Simulation summary

formula  space group  functional  cell volume per atom [Å³ per atom]
monoclinic Cu2NiO3  C2/c, No. 15  r2SCAN+U  9.7
hexagonal As3Fe2Ta  P-6m2, No. 187  r2SCAN+rVV10  16.5
monoclinic Se5Te  C2, No. 5  r2SCAN+rVV10  27.9
MnNi4Be2Ga  P4/mmm  r2SCAN meta-GGA  10.3